Calculated properties

r²SCAN run on Mo₂ReAlSi₅ (space group I4mm) finished: bulk modulus = 221 GPa
r²SCAN run on Ni₃PdZn₂B₂ (space group Cm), spin-paired calculation finished: bulk modulus = 186 GPa